formula	system	functional	remark	mean formation energy per adsorbate (10.3 per nm², against CH4(g), H2O(g) and H2(g)) [eV]	mean formation energy per adsorbate (12.0 per nm², against CH4(g), H2O(g) and H2(g)) [eV]
Sc/Si-terminated ScSi(010) surface with a layer of adsorbed CH3O (lattice parameters c < a < b)	1.16 nm² cell	r2SCAN+rVV10//rev-vdW-DF2	not checked against measurements; the surface itself rearranges; the program warned about an electronic state; may be far too high, as forms that rebuild the surface were set aside	-0.26	0.06